Computed values

When a defect pair of platinum at a substitutional site and the fluorine interstitial (Pt_Si–F_i) in c-Si (charge 0, spin 1/2, about Cs symmetry, nucleus: F with 2 Si at 1.72 to 1.85 Å, part of the defect, 3.04 Å from the atom with the most spin) is calculated with DD-PBE0 on HSE06 geometries (remark: sensitive to the k-mesh), the N↑ − N↓ in the atom's Voronoi cell is 0.003 electrons.